[DD-RSH-CAM] GaAl7N8 in Cm, Ta on Al's site, an ordered alloy, on the 4b site with 4 N neighbours at a mean 1.89 Å: d_min(Ta–N), q = -1 = 1.94 Å, off-center distance of the Ta dopant, charge state -1 = 0.32 Å, d_min(Ta–N), q = -2 = 1.87 Å, off-center distance of the Ta dopant, charge state -2 = 0.42 Å